First-principles data

transition-state theory on optB88-vdW//r2SCAN+rVV10 gives the reaction O-H* + Hf(MeCp)2Me(OMe) → O-Hf(MeCp)2(OMe)* + CH4 (Hf(MeCp)2Me(OMe) = methoxo(methyl)bis(methylcyclopentadienyl)hafnium) on methylated amorphous SiO2 as a model for SiOCH, with 2.8 Si–CH3 nm⁻² and 1.4 OH nm⁻² (1.45 nm² supercell, gas pressure 10 Pa) (remark: r2SCAN+rVV10 missed its lab check on sticking probabilities; one patch of a glass that a learned potential made; the slab may have a lower form; with estimated vibrations) a log k (base 10, k in s⁻¹) for the surface reaction from the adsorbed state at 250 °C of 5.9.